Simulation summary

Q: What does r²SCAN+rVV10 give for a substitutional potassium impurity at the aluminum site in Al<sub>2</sub>SbAs [P-4m2, no. 115] (an ordered alloy)?
A: The r<sub>min</sub>(K–Sb), charge state q = +1 is 3.06 Å, the distance of the K atom from the lattice site, charge +1 is 1.01 Å, the r<sub>min</sub>(K–As), charge state q = 0 is 2.90 Å, the distance of the K atom from the lattice site, charge 0 is 1.06 Å, the r<sub>min</sub>(K–As), charge state q = -1 is 2.90 Å and the distance of the K atom from the lattice site, charge -1 is 1.09 Å.